Simulation summary

formula, space group, case, functional, remark, result, experiment
isolated slab with 8 metal-atom layers built from bulk P42/nmc Hf0.5Zr0.5O2 in the (112) orientation, -, "indexed on a 3.6 × 3.6 × 5.2 Å cell, Hf and Zr in alternate planes, with 5 H2O taken up on each face per 37 Å² cell", PBEsol on r2SCAN+rVV10 geometries, the same calculation in r2SCAN+rVV10 missed its lab check; it may have no barrier to the lower form; only metastable, "surface energy γ (mean of both faces, relative to the crystal and free H2O at 0 K) -0.9 J/m²", -
isolated slab with 6 metal-atom layers built from bulk P42/nmc ZrO2 in the (001) orientation, -, "indexed on a 3.6 × 3.6 × 5.2 Å cell, 2×1 cell, bare", HSE06 on r2SCAN+rVV10 geometries, not checked against measurements; it may have no barrier to the lower form; only metastable, surface energy γ (mean of both faces) 1.3 J/m²; energy with respect to the bulk monoclinic (P21/c) phase 437.5 meV per cation; size of the vacuum-level shift from one face to the other 0.00 eV, -
rhodium metal, Fm-3m, "(11 9 -1)-oriented surface, unreconstructed, vicinal to (110)", PBEsol, not checked against measurements, surface energy γ 2.9 J/m², -
cobalt(3-1-20) slab, P63/mmc, "unreconstructed, terrace ending in a close pair of planes, vicinal to (10-10), lowest-energy edge termination in PBEsol, whose least coordinated atom is Co with 7 neighbours", r2SCAN+rVV10 on rescaled PBEsol geometries, not checked against measurements, surface energy γ 2.8 J/m², "Co (phase not stated): mean surface energy = 2.282 J/m² (high temperature, printed temperature unit doubtful)"